DFT results

With r2SCAN+rVV10, we obtain for orthorhombic CaCl3FRb2 (Immm) an E_hull of 41 meV atom⁻¹, a cohesive energy of 4.05 eV/atom and a crystal density of 2.83 g/cm³. Calculations on cubic Ba2O6RhY (Fm-3m) with r²SCAN yield a plasma frequency of 1.55 eV, a Fermi-surface rms average of v_F of 1.94 ×10⁵ m/s, a ρ·λ of 44.0 ×10⁻¹⁶ Ω m² and a degree of transport spin polarisation of -100 %.